DFT results

| crystal | symmetry | case | functional | remark | ²⁷Al isotropic hyperfine coupling constant [MHz] | ²⁷Al anisotropic hyperfine constant b (A∥ = a + 2b) [MHz] |
|---|---|---|---|---|---|---|
| wurtzite AlN | P63mc | Y on Al's site next to Zn on Al's site, charge 0, spin 1/2, about Cs symmetry, nucleus: Al with 4 N at 1.85 to 1.89 Å, 1.87 Å from the atom with the most spin, mean of 2 alike | HSE | the isotropic part lacks core polarization | -23.3 | 0.62 |
| sapphire (Al2O3) | - | oxygen-site nitrogen paired with oxygen-site fluorine, charge +1, spin 1/2, about C1 symmetry, nucleus: Al with 5 O at 1.82 to 2.03 Å and 1 N at 2.10 Å, 2.1 Å from the atom with the most spin | PBEsol on HSE06 geometries | the isotropic part lacks core polarization | 9.57 | 4.08 |